Calculated properties

| Crystal | Space group | Theory | V/N [Å3/atom] |
|---|---|---|---|
| C₁₅H₃₀O₄ | P1 | r2SCAN+rVV10 | 7 |
| Cl₆CoRbY | C2 | r2SCAN+U+rVV10 | 30 |
| NiPt2Ag | P4/mmm | r2SCAN meta-GGA | 15 |
| Au₄BaMg₂Zn | R-3m | r2SCAN meta-GGA | 22 |